DFT results

La5Ge3 (space group P63/mcm)
functional: revTPSS
local spin moment on La: 0.00 μB